DFT results

When Zn2Ta3NbN8 (space group R-3m) is calculated with DFT (r2SCAN) (remark: doubtful: the cell and its end members may not have kept one structure), the ΔE_mix vs. Fd-3m ZnTa2N4 and Fd-3m ZnNb2N4 is 0.650 meV atom⁻¹.